Computed values

[PET-MAD-S 1.6 (machine-learned potential)] B2 AuY: speed of sound (longitudinal, polycrystalline) = 3.424 km/s, transverse wave speed cT in a polycrystalline solid = 1.729 km/s, ΘD (elastic) = 202.0 K